Calculated properties

Crystal, Space group, Case, Theory, Result
Sc2Pb4NbBiO12, Pmm2, -, PBEsol, direction-averaged hole mass mh (harmonic mean) 0.675 m_e
tetragonal FePt2Hg, P4/mmm, "(110) facet, 4.1 Å film", LDA, average DOS within approximately ±0.2 eV of the Fermi level 0.812 states/eV per atom; spin polarization around the Fermi energy -44.02 %; largest local magnetic moment (spin contribution) 3.304 μB